We ran HSE06 on r2SCAN geometries on a Ga atom (bonded to 4 O; 3.21 Å from the defect) at an O vacancy (charge 0; the missing O was bonded to 2 In and 1 Ga; nearest metals In at 1.5 Å, In at 2.0 Å, Ga at 2.9 Å, Ga at 3.2 Å and In at 3.2 Å) in low-density amorphous structure of InGaZnO4 at 5.53 grams per cubic centimetre (remark: such values missed their lab check; a learned potential made the glass) and found that its ⁷¹Ga quadrupole coupling constant (C_Q) is -12.6 MHz.